4H-SiC in P63mc, Ru on C's site, 4H polytype, quasi-cubic (k) C site, neutral; DFT (r2SCAN); separation between the ruthenium atom and each of its 4 nearest silicon atoms: 2.16 Å; Ru–Si stretching force constant for the 4 nearest Si neighbors: 20.1 eV/Å²